Ti2Ge [I4/mcm], (101) surface, 15.6 Å film by HISS => calculated band gap 0.00 eV
trigonal CdZn2S3 [P31m] by HSE06 => calculated band gap 2.77 eV
tetragonal BaLaAgO4 [I4mm] by PBEsol (remark: doubtful: it relaxed to a cell whose proportions differ from the given one's by over 8%) => calculated band gap 0.00 eV
monoclinic FeTa2O6 [C2/m] by LDA => calculated band gap 0.00 eV
Zr6C2N, thin film exposing the (101) face, about 10 Å thick ({301} on the underlying tetragonal axes), with Si for the outermost C by HSE12s => calculated band gap 0.00 eV
tetragonal NaH3ZnO3 [P42bc] by HSEsol => calculated band gap 5.04 eV
tetragonal Ti2Au3 [P4/nmm] by HSE06 => calculated band gap 0.00 eV
orthorhombic Gd2B3C2 [Cmmm], (100) surface, 8.5 Å film by HSE06 => calculated band gap 0.00 eV